Simulation summary

| Compound | System | Functional | Remark | Charge state with the lowest formation energy at every Fermi level in the GaAs gap [e] |
|---|---|---|---|---|
| oxygen vacancy (V_O) close to the interface of gallium-terminated GaAs(001) with HfO2 | 4.4 Å into the amorphous HfO2 from interface 2, the lower cation-terminated (001) face of GaAs against HfO2, at a site bonded to 3 Hf | hybrid DFT (HSE06) | one site in one model; shallow levels aren't counted; a lower structure may be missing | 2 |
| interstitial H near the interface of Al2O3 on As-terminated GaAs(001) | 3.5 Å into the amorphous Al2O3 from interface 2, the lower As-terminated (001) face of GaAs against Al2O3, bonded to 1 O at charge +1, bonded to 1 Al at charge -1 | DFT (r2SCAN) | one site in one model; shallow levels aren't counted; its depth differs with its charge | -1 |